With TPSS, we obtain for the cesium rubidium lithium bromide CsRbLi4Br6 in C2/m a theoretical band gap of 4.61 eV.